Computed values

Compound, Space group, Theory, Real part of the relative permittivity at 633 nm, Imaginary part of the dielectric function at 633 nm
IrPdIn₂, Fm3̄m, r2SCAN meta-GGA, -3.3, 10
Yb₃SbIBr₂, P4/mmm, r2SCAN+rVV10, 6.3, 2.6
Ba₂Pt₃, Cmce, r2SCAN meta-GGA, 5.8, 13
HfPt₆Sn, P4/mmm, r2SCAN meta-GGA, 8.2, 31